Computed values

| crystal | system | theory | remark | result |
|---|---|---|---|---|
| the reaction CHCHC(CHC)CHCH* → CHCHC(CHC)CHC* + H* on Ni(111) | - | r²SCAN+rVV10//rev-vdW-DF2 | the same calculation in rev-vdW-DF2 missed its lab check | activation energy from the adsorbed reactant 0.61 eV |
| scission of surface-bound CH<sub>3</sub>NC(CH<sub>3</sub>)(O)O into surface-bound CH<sub>3</sub>C(O)O and CH<sub>3</sub>N on Cu(111) | - | optB88-vdW//rev-vdW-DF2 | the same calculation in rev-vdW-DF2 missed its lab check | activation energy from the adsorbed reactant 0.40 eV |
| RuO<sub>3</sub>(OH)* → RuO<sub>4</sub>* + H* on Ru(10-15) | - | rev-vdW-DF2 | this method missed its lab check | activation energy from the adsorbed reactant 1.00 eV |
| the reaction Ta(CH3O)2(NH)* → Ta(CH3O)2* + NH* on N-terminated ε-TaN(10-11) | - | optB88-vdW//rev-vdW-DF2 | the same calculation in rev-vdW-DF2 missed its lab check | activation energy from the adsorbed reactant 1.00 eV |
| SiI<sub>3</sub>N(CH<sub>3</sub>)<sub>2</sub>* → N(CH<sub>3</sub>)<sub>2</sub>* + SiI<sub>3</sub>* on Si-terminated tetragonal MoSi<sub>2</sub>(112) | - | optB88-vdW//rev-vdW-DF2 | the same calculation in rev-vdW-DF2 missed its lab check; only an estimate, as no saddle converged; further bonds break past the saddle | activation energy from the adsorbed reactant 0.55 eV; E<sub>TS</sub> − E(gas-phase reactant) -0.73 eV |
| reaction Al(C2H5)2(Cp)* → Al(C2H5)2* + (Cp)* on Al/Rh-terminated RhAl(110) | - | r²SCAN+rVV10//rev-vdW-DF2 | the same calculation in rev-vdW-DF2 missed its lab check | activation energy from the adsorbed reactant 0.74 eV; E<sub>TS</sub> − E(gas-phase reactant) -2.28 eV |
| transfer of hfac from adsorbed SiOC(CF<sub>3</sub>)(CHC(CF<sub>3</sub>)(O)) to the Rh(111) surface to leave an adsorbed Si atom | hfac: hexafluoroacetylacetonate | optB88-vdW//rev-vdW-DF2 | the same calculation in rev-vdW-DF2 missed its lab check | activation energy from the adsorbed reactant 0.66 eV |
| SiHF* → SiH* + F* on Ir(111) | - | RPBE//rev-vdW-DF2 | - | activation energy from the adsorbed reactant 1.27 eV |